| Formula | Symmetry | Case | Functional | Result |
|---|---|---|---|---|
| SrPdSn3 | I4mm, tetragonal | - | r²SCAN | K_0 64 GPa |
| NaSrSnNbO6 | P21 | - | r2SCAN+rVV10 | elastic shear modulus 87 GPa; tensile modulus 220 GPa |
| Sc6Ni2Ge | Immm, orthorhombic | (011) slab, spin-unpolarized | r²SCAN | workfunction 3.48 eV |
| Hf2ZrC2 | R-3m, rhombohedral | (0001) slab | RPBE | ΔE_N (RPBE) -2.36 eV |
| Ca2MnIr3 | R-3m | - | r²SCAN | ΔE_f -0.50 eV per atom |
| HP-LaPdSn | - | point defect V_Sn^{0} | r²SCAN | change in total cell magnetization due to one vacancy 0.00 μ_B |
| NiIrSi | Pnma, orthorhombic | (210) slab | the study of adsorption in HSE06 (starting from r2SCAN's structures) | H adsorption energy (HSE06) -0.76 eV; CO adsorption energy (HSE06) -2.181 eV; HSE06-calculated ΔE_H* − ΔE_CO* 1.42 eV |
| CuIn3Sb2Te2 | P-4m2, tetragonal | (001) slab | r2SCAN+rVV10 | electron affinity at the semilocal level 4.72 eV; E_vac − E_VBM (semilocal DFT) 4.84 eV |
| Ni4Ir | I4/m | - | r²SCAN | elastic shear modulus 106 GPa; tensile modulus 276 GPa |
| Ni7AsP2 | I4/mmm, tetragonal | - | r²SCAN | mass density 7.93 g/cm³; energy relative to competing phases 33 meV/atom; cohesive energy (E_coh) 4.59 eV per atom; density of states at the Fermi level 0.73 per eV per atom |
| SiSe | Pnma | - | HSE06 | theoretical direct band gap 0.74 eV; theoretical band gap in the presence of spin-orbit coupling 0.40 eV |
| Ca5Ga6O14 | Cmc2_1, orthorhombic | - | r²SCAN | electronic part of the relative permittivity (ε_el) 3.23; lowest zone-center optical phonon frequency 59 cm^-1; highest zone-centre phonon wavenumber with the longitudinal-optical (LO) correction 801 cm^-1 |